Formula  System  Theory  Remark  In 3d5/2 BE (vs. E_vac of the adsorbate-free surface, one-point calibration to experiment) [eV]
C-type (bixbyite) In2O3(111) without adsorbates  surface In atom (bonded to 5 O, and to Cl of the adsorbate; 0.8 Å below the adsorbate-free surface's top heavy atom) beside reacted ZrCl4 (split into Cl3Zr (on In and O) and Cl (on In)), adsorption density 0.56 nm⁻²  r²SCAN ΔSCF on r²SCAN+rVV10 geometries  its lab check passed, but had no case like this; its calibration, in a metal, may not carry over; other products may be lower  449.29